BMn2Re (No. 63) was studied in r²SCAN, where its formation energy equals -0.25 eV/atom.
Within r2SCAN+rVV10, CuInSe4Sn (No. 82) is found to have a volume of 26.3 Å³/atom.
Within r²SCAN, the (011) face of BCo2Fe (No. 62) is found to have a work function of 4.45 eV.
wadsleyite (Mg2SiO4) (Imma) was studied in r²SCAN, where its bulk modulus equals 172 GPa. As measured, Mg2SiO4 (Imma) has a bulk modulus of 170 GPa (wadsleyite, single crystal, 298 K, adiabatic, anhydrous, Brillouin scattering).
BaO3Sn (No. 15) was studied in r²SCAN, where its static dielectric constant equals 9.7. In experiments on BaO3Sn (perovskite, Pm-3m), the static permittivity is 20 (ceramic, 293 K, at 1 MHz).
Within r²SCAN, HfFeSi (Pnma) (no spin) is found to have a density of 10.14 g/cm³, a cohesive energy of 5.86 eV/atom and a states at Fermi level of 0.251 per eV per atom.
Within vdW-DF-cx, Sb4(CO4)(PO4)3 (Cm) is found to have a volume of 12.7 Å³/atom.
The (11-2) surface of Hf4CuGe4 (C2/m) was studied in r²SCAN, where its adsorption energy of F by r2SCAN equals -1.95 eV.
SrO2 (I4/mmm) was studied in r2SCAN+rVV10, where its net magnetic moment equals 0.00 μB/atom.
Within RPA, on RPBE's structures, the (010) face of CuRh2Zn3 (No. 65) (remark: relaxed again to a volume 8% larger than its try's) is found to have an adsorption energy of CO in the RPA of -1.40 eV.
O6Sr3Ti2 (No. 139) was studied in r²SCAN, where its density equals 4.92 g/cm³, its energy above competing phases equals 49 meV/atom, its cohesive energy equals 6.04 eV/atom and its states at Fermi level equals 0.27 per eV per atom.
La2OSn (No. 63) was studied in r2SCAN+rVV10, where its shear modulus equals 32 GPa and its Young's modulus equals 83 GPa.
Within r²SCAN, the (001) face of GeRu2 (No. 62) is found to have a work function of 4.61 eV.
Within r²SCAN, AgCuS3SiTeZn (No. 1) is found to have a volume of 21.3 Å³/atom.
Within r²SCAN, TeF4 (P212121) is found to have an electronic permittivity by r2SCAN of 2.63.
Within r²SCAN, Al in dilute solid solution in AlB2-type B2Ti (No. 191) is found to have a heat of solution of Al on B's site of 3.08 eV, a heat of solution of Al on B's site at saturation of 3.67 eV, a change of volume by one atom of Al on B's site of 11.6 Å³ and a binding energy of Al on B's site with a vacancy of 2.52 eV.
Ni2Co3O8 (Imm2) was studied in r²SCAN, where its volume equals 9.7 Å³/atom.
Ca2OsSi2 (No. 12) was studied in r²SCAN, where its bulk modulus equals 70 GPa.
The (001) surface of Y2Se (Cmcm) was studied in r2SCAN+rVV10, where its work function equals 3.35 eV.
Within RPBE, the (111) surface of PuPd7 (Fm-3m) is found to have an adsorption energy of H by RPBE of -0.46 eV, an adsorption energy of O by RPBE of 0.20 eV and an adsorption energy of H less that of O by RPBE of -0.65 eV.
Within r2SCAN+rVV10, the (310) face of Cd4MgSe5 (No. 82) is found to have a surface energy of 0.63 J/m2.
Zinc at an interstitial site (Zn_i) in Hg4MgTe5 (No. 119) was studied in r2SCAN+rVV10, where its change of the cell's net moment with one Zn atom added equals 0.00 μB.
Ag7Al2 (No. 164) was studied in r²SCAN, where its volume equals 16.8 Å³/atom.
Within r²SCAN, Bi17CoO36Y6 (No. 1) is found to have a volume of 17.2 Å³/atom.